Simulation summary

LDA predicts that SnRbCsBr6 in F-43m, cubic (remark: doubtful: it includes the strain energy of another functional's geometry) has an energy of mixing ΔE_mix (reference states: Rb2SnBr6 and Cs2SnBr6, both in space group Fm-3m) of 0.895 meV atom⁻¹.